With PBEsol, we obtain for the band of the Si-O stretch of OH bonded to Hf and Si (one mode per cell) at the reacting site before the step O-HfCl3* + H2S → O-HfCl2(SH)* + HCl (earlier: HfCl4 binds at O-H and loses Cl as HCl) on (101)-oriented alpha-cristobalite SiO2 with 4.9 Q3 Si-OH surface sites per nm² (slab model with a cell area of 1.6 nm²) (remark: not checked against measurements; less sure, as it couples to atoms that were held) an out-of-plane IR intensity per cell of 47 km/mol.